gaseous LuO (name: lutetium monoxide) was studied in ωB97M-V//ωB97X-D3(BJ), where its Lu 6s character of the excess-electron orbital in the relaxed anion equals 80 %, its residual weight of the relaxed anion's extra-electron orbital after projecting out the occupied free-atom shells equals 14 % and its r_rms (added-electron orbital, anion at its optimized geometry) equals 2.5 Å.